Hf2TaNi (P4/mmm, #123)
functional: r²SCAN
Bader partial charge averaged over Hf sites: 1.07 e
Bader partial charge averaged over Ta sites: -0.78 e
Bader partial charge averaged over Ni sites: -1.36 e

Rb3PO4·7H2O (P21)
functional: r²SCAN
Bader partial charge averaged over Rb sites: 0.89 e
Bader partial charge averaged over H sites: 0.62 e
Bader partial charge averaged over P sites: 3.85 e
Bader partial charge averaged over O sites: -1.39 e

Ba2SnGe2 (Cmmm, #65)
functional: r²SCAN
Bader partial charge averaged over Ba sites: 1.20 e
Bader partial charge averaged over Sn sites: -0.84 e
Bader partial charge averaged over Ge sites: -0.78 e

FeGeIrO6 (P-31c, #163)
functional: r2SCAN+U
Bader partial charge averaged over Fe sites: 1.99 e
Bader partial charge averaged over Ge sites: 2.52 e
Bader partial charge averaged over Ir sites: 2.05 e
Bader partial charge averaged over O sites: -1.09 e

Ga3Ge (I4/mmm, #139)
functional: r²SCAN
Bader partial charge averaged over Ga sites: 0.08 e
Bader partial charge averaged over Ge sites: -0.24 e

fergusonite YNbO4 (C2/c, #15)
functional: r²SCAN
Bader partial charge averaged over Y sites: 2.31 e
Bader partial charge averaged over Nb sites: 2.80 e
Bader partial charge averaged over O sites: -1.28 e

RbK3Ag2Bi2 (Pm, #6)
functional: r2SCAN+rVV10
Bader partial charge averaged over Rb sites: 0.70 e
Bader partial charge averaged over K sites: 0.74 e
Bader partial charge averaged over Ag sites: -0.35 e
Bader partial charge averaged over Bi sites: -1.11 e

Pt5Cu4Zn (P4/mmm, #123)
functional: r²SCAN
Bader partial charge averaged over Pt sites: -0.46 e
Bader partial charge averaged over Cu sites: 0.41 e
Bader partial charge averaged over Zn sites: 0.67 e

SrLaPdPt (Amm2)
functional: r²SCAN
Bader partial charge averaged over Sr sites: 1.31 e
Bader partial charge averaged over La sites: 1.48 e
Bader partial charge averaged over Pd sites: -1.22 e
Bader partial charge averaged over Pt sites: -1.57 e

La6GeAs3Cl2 (C2/m, #12)
functional: r2SCAN+rVV10
Bader partial charge averaged over La sites: 1.54 e
Bader partial charge averaged over Ge sites: -1.95 e
Bader partial charge averaged over As sites: -1.80 e
Bader partial charge averaged over Cl sites: -0.94 e

rock-salt YBi (Fm-3m, #225)
functional: r2SCAN+rVV10
Bader partial charge averaged over Y sites: 1.71 e
Bader partial charge averaged over Bi sites: -1.71 e

MgAgIn2 (I4/mmm, #139)
functional: r²SCAN
Bader partial charge averaged over Mg sites: 1.53 e
Bader partial charge averaged over Ag sites: -0.79 e
Bader partial charge averaged over In sites: -0.37 e

VCuGaAl (Pmmm, #47)
functional: r²SCAN
Bader partial charge averaged over V sites: 0.56 e
Bader partial charge averaged over Cu sites: -0.84 e
Bader partial charge averaged over Ga sites: -0.70 e
Bader partial charge averaged over Al sites: 0.98 e

Mg2FeO3 (P-1, #2)
functional: r2SCAN+U
Bader partial charge averaged over Mg sites: 1.75 e
Bader partial charge averaged over Fe sites: 1.40 e
Bader partial charge averaged over O sites: -1.63 e

Ba4LaSn3O12 (Im-3m, #229)
functional: r²SCAN
Bader partial charge averaged over Ba sites: 1.60 e
Bader partial charge averaged over La sites: 2.09 e
Bader partial charge averaged over Sn sites: 2.54 e
Bader partial charge averaged over O sites: -1.34 e

LaRu2 (P63/mmc)
functional: r²SCAN
Bader partial charge averaged over La sites: 1.28 e
Bader partial charge averaged over Ru sites: -0.64 e